Compound; Space group; System; Method; Remark; Result
ordered In0.5Ga0.5As; -; recoil event initiated on the arsenic sublattice, CuAu-type ordered zinc blende, 2 Ga + 2 In nearest neighbours, 144-atom supercell, 0 K, PKA ≈3° from [1-1-1] and 66° from the nearest bond, impact parameter 2.3 Å to the As atom 3.7 Å ahead along the path, single trajectory at E_PKA = 10.9 eV; r2SCAN meta-GGA; not checked against measurements; excess energy of the relaxed damaged cell over the undamaged cell 6.05 eV
WSe2; -; recoiling W atom, 2H polytype, bonded to 6 Se, 150-atom cell at 0 K, at r2SCAN+rVV10's lattice, kicked about 3° off [0001], 48° from pointing at a bonded neighbour, on a line that passes 0.2 Å from the Se atom 4.9 Å ahead, one trajectory after a recoil of 17.2 eV; r2SCAN meta-GGA; "not checked against measurements; run without spin, though a magnetic state lies lower"; excess energy of the relaxed damaged cell over the undamaged cell 8.15 eV
silicon carbide; P6_3mc, no. 186; recoil event initiated on the silicon sublattice, polytype 4H, site: one of the inequivalent positions, coordination: 4 C, cell: 192 atoms at 0 K, recoil direction: [1 -0.61 -0.39 0.7], angle to bonded-neighbor direction: 33°, impact parameter: 0.7 Å to Si lying 3.0 Å ahead, recoil energy: 81 eV, one run; RPBE on r²SCAN geometries; not checked against measurements; excess energy of the relaxed damaged cell over the undamaged cell 5.99 eV
gallium antimonide; F-43m, no. 216; recoil event initiated on the gallium sublattice, 144-atom simulation box at 0 K, 4 bonded Sb neighbours, impulse along [0.34 0.92 -1] at 49° to the direction towards one of them, Ga atom 4.2 Å forward along the recoil axis and 1.1 Å off it; r²SCAN molecular dynamics; not checked against measurements; stored energy of the relaxed damage for a recoil energy of 6.91 eV 4.08 eV
aluminum arsenide; F-43m, no. 216; recoil event initiated on the arsenic sublattice, 4-fold coordinated by Al, 144 atoms in the cell, 0 K, knock-on direction ≈3° from [100] and 52° from an outward bond vector, Al atom 4.3 Å ahead and 1.9 Å off that line, one run with recoil energy 13.1 eV; RPBE on r²SCAN geometries; not checked against measurements; excess energy of the relaxed damaged cell over the undamaged cell 4.98 eV